Calculated properties

gaseous Ti(NMe2)4(NMe3); PBE0-D3(BJ); closest Ti-N separation between the central atom and its ligands: 1.890 angstrom; longest titanium-nitrogen distance from centre to ligand: 4.472 angstrom; intrinsic atomic orbital partial charge on the central titanium: 1.32 e; Bader charge of the central Ti atom: 2.12 e
diamond-cubic Ge in Fd-3m, S on Ge's site, net spin 0 μB at charge +2 and 1 μB at charge +1; hybrid DFT (HSE06) (remark: such energies were too low in their lab check); E_em^vert (e⁻ capture, initial q = +2): 0.48 eV; vertical optical transition energy for electron ionization at q = +1: 0.53 eV; vertical PL energy, valence band hole captured by the defect at q = +1: 0.26 eV; vertical absorption energy for exciting a valence band electron to the defect at charge +2: 0.31 eV
GaInZnO4 in #160, P_In, ordered model, charge +2, no free-carrier scattering, 1e20 defects/cm³, averaged over directions; r2SCAN + T-matrix and Boltzmann transport (remark: this method missed its lab check on dopants that give free carriers; the defect's scattering is probably a little low; the real, disordered material conducts heat much less well); κ_L (300 K, defect IFC perturbation only): 20.7 W m-1 K-1
reaction of Si(OH)3-NH2 (SiN cluster model) with liquid water to break the Si-N bond, 4 further explicit waters, in pure water, associative path; PBE0-D3(BJ)/SMD//B3LYP-D4 (remark: this method missed its lab check; the change with temperature is unreliable; ωB97M-V's Si-N barriers are far below those from measured etch rates); log₁₀(k_TST/s⁻¹) per bond (pure H₂O, 80 °C): 4.1; log₁₀(k_TST/s⁻¹) per bond (pure H₂O, 160 °C): 3.7
an adlayer of atomic N on Si/Ti-terminated C54-TiSi2(131) (axes a < b < c), 1.11 nm² cell; RPBE//rev-vdW-DF2 (remark: not checked against measurements; the surface itself rearranges; lies above a mixture of thinner and denser layers in rev-vdW-DF2); E_form per adsorbate (mean, 7.2 nm⁻², N2(g) reference): -0.72 eV; E_form per adsorbate (mean, 9.0 nm⁻², N2(g) reference): -0.66 eV; E_form per adsorbate (mean, 10.9 nm⁻², N2(g) reference): -0.69 eV; E_form per adsorbate (mean, 12.7 nm⁻², N2(g) reference): -0.64 eV; E_form per adsorbate (mean, 14.5 nm⁻², N2(g) reference): -0.63 eV
Pb_1 on monolayer MoS2; transition-state theory on rev-vdW-DF2 (remark: the same calculation in r2SCAN+rVV10 missed its lab check on barriers; the prefactor is assumed, and may be tenfold off); adatom hop rate per path along the easy diffusion direction at 25 °C: 4.4e+10 s⁻¹; adatom hop rate per path along the easy diffusion direction at 100 °C: 1.5e+11 s⁻¹
clean molybdenum (110) surface, reaction Mo(CO)6 → Mo(CO)5* + CO* at a full inhibitor layer of 1,2,4-triazole (bound by triazole → C2H3N3*; 2.6 per nm²), 1.54 nm² cell, gas at 10 Pa; transition-state theory on rev-vdW-DF2//r2SCAN+rVV10 (remark: not checked against measurements; from a constrained structure, not a true saddle; other bonds change too; the inhibitors move aside, over an unknown barrier; the top may be a constrained point on the way into the layer; with estimated vibrations); log10 of the net turnover frequency in s⁻¹ at 150 °C, neglecting competing reactions: 1.0; log10 of the net turnover frequency in s⁻¹ at 250 °C, neglecting competing reactions: 0.5; log10 of the net turnover frequency in s⁻¹ at 350 °C, neglecting competing reactions: -0.3
gaseous OsS⁺, cation of: osmium monosulfide; ωB97M-V//ωB97X-D3(BJ) (remark: a ground state's spin is unsure); ground state multiplicity M: 6
gaseous IrMe(CO)4, name: tetracarbonyl(methyl)iridium; ωB97M-V//ωB97X-D3(BJ); C-centred 2p character of the orbital holding the additional electron in the structurally relaxed anion: 54 %; O-centred 2p character of the orbital holding the additional electron in the structurally relaxed anion: 24 %; Ir-centred 5d character of the orbital holding the additional electron in the structurally relaxed anion: 10 %; C-centred 2s character of the orbital holding the additional electron in the structurally relaxed anion: 7 %; contribution from outside the free atoms' occupied shells to the extra electron's orbital in the optimised anion: 5 %; root-mean-square radius of the excess electron's orbital at the optimized anion geometry: 2.1 angstrom
amorphous 3:1:2 indium-gallium-zinc oxide, O atom (bonded to 2 In and 2 Zn; 3.95 Å from the defect) at interstitial H (charge +1; as a hydroxyl; nearest metals In at 2.6 Å, In at 2.7 Å, Ga at 2.9 Å, In at 3.0 Å and Ga at 3.1 Å); DFT (r2SCAN) (remark: such values missed their lab check; a learned potential made the glass); ¹⁷O quadrupolar coupling constant C_Q: -2.84 MHz; asymmetry η_Q of the quadrupole coupling tensor: 0.60
product adduct in the gas-phase ligand-exchange reaction of PtF6 with Al(CH3)3 to give Pt(CH3)F5 and Al(CH3)2F, triplet; ωB97M-V//ωB97X-D3(BJ) (remark: not checked against measurements; strong spin-orbit coupling is left out); relative enthalpy ΔH at 298 K (isolated reactants taken as zero): -643.8 kJ/mol
gas-phase dissociative ionization e⁻ + VCp2 → VCp + Cp⁺ + 2 e⁻; ωB97M-V//ωB97X-D3(BJ) (remark: not checked against measurements); thermochemical threshold at 0 K: 13.44 eV
CoAl in Pm-3m, interstitial Cl, under 1 bar each of HCl and H2, if no compound forms; RPBE on rescaled r2SCAN geometries (remark: not checked against measurements; run without spin, though r2SCAN would give the crystal moments; the small cell strains the interstitial, raising its energy); log10 of the chlorine solubility (atoms per host atom) at 100 °C: -112.3; log10 of the chlorine solubility (atoms per host atom) at 400 °C: -64.4; log10 of the chlorine solubility (atoms per host atom) at 800 °C: -42.1
single Pb atom on freestanding monolayer 1H-WS2 with one W and its six coordinating S atoms removed, where it lands, in a periodic sheet of 74 atoms; HSE06+rVV10 on r2SCAN+rVV10 geometries; highest occupied level relative to vacuum on the atom side: -6.06 eV; E_LUMO − E_vac (atom side): -5.14 eV
bare RuAl(110), surface Ru atom (bonded to H, 6 Al and 4 Ru; 0.1 Å above the adsorbate-free surface's top heavy atom) beside reacted MeSH (split into CH3S (on Ru) and H (on Ru)), coverage 1.00 per nm²; RPBE ΔSCF on r2SCAN+rVV10 geometries (remark: its lab check passed, but had no case like this; its calibration, in a metal, may not carry over; other products may be lower); binding energy of the Ru 3d5/2 photoemission line (zero at the Fermi level, calibrated using one measured line): 278.65 eV
the gas-phase dissociation NMe2 → NMe + CH3, parent molecule: dimethylaminyl radical; ωB97M-V//ωB97X-D3(BJ) (remark: not checked against measurements); D_0: 3.08 eV